First-principles data

1. α-quartz GeO₂ (space group P3₁21, trigonal), (Cl_O + v_O) complex, in the lowest form on its migration path: PBEsol (remark: the pair may not be bound; a rival form or path lies close; depends on the cell's size; not checked against measurements) defect relaxation volume in charge state +3 at EF = E_VBM -0.7 Å³, relaxation volume in charge state +3 with the Fermi level at the conduction band minimum 14.3 Å³
2. ordered Hf₀.₅Zr₀.₅O₂ (space group Pc, monoclinic), (Al_Hf + W_Hf) complex, an ordered alloy, in its lowest form at each charge: r²SCAN (remark: not checked against measurements) defect relaxation volume in charge state -1 at EF = E_VBM -4.8 Å³, relaxation volume in charge state -1 with the Fermi level at the conduction band minimum -6.8 Å³
3. diamond-cubic Ge, (Sb_Ge + Hᵢ) complex, in its lowest form at each charge: HSE06 relaxation volume in charge state 0 14.9 Å³, slope of the defect formation energy versus biaxial strain in the (001) plane (tensile positive) for charge state 0 -88 meV/%, lowest slope of formation energy vs. tensile strain among defect orientations, uniaxial stress along [110], charge 0 -53 meV/%, maximum ∂E_form/∂ε over orientations, uniaxial tension along [110] with lateral relaxation, charge state 0 -33 meV/%
4. diamond cubic Si, (Bi_Si + Siᵢ) complex, in its lowest form at each charge: DD-r2SCAN defect relaxation volume in charge state -1 at EF = E_VBM 25.1 Å³, relaxation volume in charge state -1 with the Fermi level at the conduction band minimum 27.8 Å³, min. slope of formation energy vs. (001) biaxial tensile strain across orientational variants of the defect, q = -1, EF = VBM -336 meV/%, (dE_f/dε_∥)_max over orientations, (001) biaxial strain, tension positive, q = -1, EF = E_VBM 83 meV/%, lowest slope of formation energy vs. tensile strain among defect orientations, uniaxial stress along [110], charge -1, Fermi level at the valence band maximum -193 meV/%, formation energy change per unit tensile strain under [110] uniaxial stress, highest value over orientations, q = -1, EF at the valence band maximum 41 meV/%
5. monoclinic Ga₂O₃, (In_Ga + v_O) complex, in its lowest form at each charge: r²SCAN (remark: the pair may not be bound; not checked against measurements) defect relaxation volume in charge state +2 at EF = E_VBM 11.7 Å³, relaxation volume in charge state +2 with the Fermi level at the conduction band minimum 26.2 Å³, strain derivative of the defect formation energy, dE_f/dε, for biaxial tension in the (001) plane, q = +2, EF at the VBM -142 meV/%, ∂E_form/∂ε for [100] uniaxial loading with free lateral relaxation, tensile strain positive, charge +2, Fermi energy at the VBM 21 meV/%
6. zinc-blende GaAs (space group F-43m), Te on As's site, in its lowest form at each charge: r²SCAN defect relaxation volume in charge state +1 at EF = E_VBM 14.1 Å³, relaxation volume in charge state +1 with the Fermi level at the conduction band minimum 31.9 Å³, strain derivative of the defect formation energy, dE_f/dε, for biaxial tension in the (001) plane, q = +1, EF at the VBM -73 meV/%, ∂E_form/∂ε for [110] uniaxial loading with free lateral relaxation, tensile strain positive, charge +1, Fermi energy at the VBM -36 meV/%
7. CoSi₂ (space group Fm3̄m, cubic), one extra Sn atom, having taken the site of one Si, which it pushed off: r²SCAN Ω_rel (supercell size: 192 sites) 22.9 Å³, shortest defect–Co distance 2.41 Å, Q_Bader(Sn), defect atom 0.53 e
8. rock-salt ZrN (space group Fm-3m), Ge on Zr's site next to a vacancy of Zr, in the lowest form on its migration path: r²SCAN (remark: a rival form or path lies close; not checked against measurements) trace of the relaxation volume tensor -1.7 Å³
9. cubic InP (space group F4̄3m, cubic), Au_In defect, in its lowest form at each charge: DD-r2SCAN defect relaxation volume in charge state -2 at EF = E_VBM -6.5 Å³, relaxation volume in charge state -2 with the Fermi level at the conduction band minimum -34.6 Å³, strain derivative of the defect formation energy, dE_f/dε, for biaxial tension in the (001) plane, q = -2, EF at the VBM 26 meV/%, ∂E_form/∂ε for [110] uniaxial loading with free lateral relaxation, tensile strain positive, charge -2, Fermi energy at the VBM 13 meV/%
10. β-Si₃N₄ (space group P6₃/m, hexagonal), (Ge_Si + Hf_Si) complex, in its lowest form at each charge: r²SCAN (remark: not checked against measurements) defect relaxation volume in charge state -2 at EF = E_VBM 16.5 Å³, relaxation volume in charge state -2 with the Fermi level at the conduction band minimum 11.9 Å³, strain derivative of the defect formation energy, dE_f/dε, for biaxial tension in the (001) plane, q = -2, EF at the VBM -613 meV/%, lowest slope of formation energy vs. tensile strain among defect orientations, uniaxial stress along [100], charge -2, Fermi level at the valence band maximum -271 meV/%, formation energy change per unit tensile strain under [100] uniaxial stress, highest value over orientations, q = -2, EF at the valence band maximum -85 meV/%
11. 4H-SiC (space group P63mc), Mg on Si's site next to interstitial C, in its lowest form at each charge: HSE06 (remark: not checked against measurements) relaxation volume in charge state 0 17.3 Å³, slope of the defect formation energy versus biaxial strain in the (001) plane (tensile positive) for charge state 0 -451 meV/%, lowest slope of formation energy vs. tensile strain among defect orientations, uniaxial stress along [100], charge 0 -279 meV/%, maximum ∂E_form/∂ε over orientations, uniaxial tension along [100] with lateral relaxation, charge state 0 -117 meV/%
12. α-Al₂O₃ (space group R3̄c, rhombohedral), Taᵢ defect, in the lowest form on its migration path: HSE06 (remark: a rival form or path lies close; not checked against measurements) defect relaxation volume in charge state +2 at EF = E_VBM 23.5 Å³, relaxation volume in charge state +2 with the Fermi level at the conduction band minimum 39.9 Å³